## Ba2Ag2Se3 (P-1), Cd substituting for Ag (site 2 of 2), 1 in 8
DFT (r2SCAN) results
a-axis lattice constant: 4.421 Å
lattice parameter b: 8.518 Å
c: 11.48 Å
⟨dNN⟩ (dopant site, 6-fold coordination): 2.896 Å
lattice volume change on a per-atom basis: 1.337 %

## cubic SnRuMnTi (F-43m)
DFT (PBEsol) results
a-axis lattice constant: 6.146 Å
theoretical density: 9.228 g/cm³
mean NN distance: 2.661 Å
closest atom–atom distance: 2.661 Å

## LiNbO3-type ZnTiO3 (R3c), Gd substituting for Ti, 1 in 8
DFT (PBEsol) results
a-axis lattice constant: 5.114 Å
c: 13.94 Å
⟨dNN⟩ (dopant site, 3-fold coordination): 2.163 Å
lattice volume change on a per-atom basis: 3.373 %

## tetragonal AgPdSc2 (P4/mmm)
DFT (r2SCAN) results
a-axis lattice constant: 3.351 Å
c: 6.733 Å

## tetragonal Ga2ZnMgSr (I-4m2), Ge_Ga, site fraction 1/10
DFT (r2SCAN) results
a-axis lattice constant: 4.397 Å
c: 11.30 Å
⟨dNN⟩ (dopant site, 5-fold coordination): 2.677 Å
lattice volume change on a per-atom basis: -0.294 %

## monoclinic Zn3MgSTe3 (Pm)
DFT (r2SCAN) results
a-axis lattice constant: 7.339 Å
lattice parameter b: 4.244 Å
c: 7.409 Å

## Ir3Ga2Al (P4/mmm), Sn substituting for Ga, 1 in 8
DFT (r2SCAN) results
a-axis lattice constant: 2.948 Å
c: 9.678 Å
⟨dNN⟩ (dopant site, 8-fold coordination): 2.718 Å
lattice volume change on a per-atom basis: 2.304 %

## L12 Co3Ti, Ni_Co, site fraction 1/24
DFT (PBEsol) results
a-axis lattice constant: 3.529 Å
⟨dNN⟩ (dopant site, 12-fold coordination): 2.503 Å
lattice volume change on a per-atom basis: 0.083 %

## orthorhombic CuBa2O3 (Immm), Al_Cu, site fraction 1/5
DFT (r2SCAN) results
a-axis lattice constant: 3.754 Å
lattice parameter b: 4.268 Å
c: 12.94 Å
⟨dNN⟩ (dopant site, 4-fold coordination): 1.831 Å
lattice volume change on a per-atom basis: 1.533 %

## tetragonal Rb2TeO4 (I4/mmm), F_O (next to 2 Te), site fraction 1/20
DFT (r2SCAN) results
a-axis lattice constant: 4.074 Å
c: 14.04 Å
⟨dNN⟩ (dopant site, 2-fold coordination): 2.265 Å
lattice volume change on a per-atom basis: 3.082 %

## monoclinic Al7Mg2Ba3 (C2/m)
DFT (r2SCAN) results
a-axis lattice constant: 10.40 Å
lattice parameter b: 6.003 Å
c: 10.14 Å

## FeNi3S4 (P-43m)
DFT (r2SCAN) results
remark: doubtful
a-axis lattice constant: 5.143 Å